Simulation summary

Crystal & Case & Method & Remark & ⁹¹Zr quadrupole coupling constant CQ [MHz] & Voronoi spin population of the atom [electrons] \\
\hline
baddeleyite (ZrO2) & nearest-neighbor F_O–N_O pair, charge +1, spin 1/2, on the O site with 3 Zr at a mean 2.09 Å and the O site with 3 Zr at a mean 2.09 Å, about C1 symmetry, nucleus: Zr with 5 O at 2.04 to 2.23 Å, 1 F at 2.20 Å and 1 N at 2.20 Å, 2.2 Å from the atom with the most spin & PBEsol on HSE06 geometries & this charge is never the stable one & -36.6 & -0.008 \\